## TiN (titanium mononitride)
GGA-PBE results
electronic density of states near the Fermi level (within about 0.2 eV): 0.407 states/eV per atom
mean Fermi velocity ⟨v_F⟩: 7.258 10⁵ m/s

## ZrVN2 (P4/mmm)
r²SCAN results
electronic density of states near the Fermi level (within about 0.2 eV): 0.422 states/eV per atom
mean Fermi velocity ⟨v_F⟩: 3.941 10⁵ m/s
spin polarization near the Fermi level: 54.17 %
largest on-site spin moment: 1.908 μB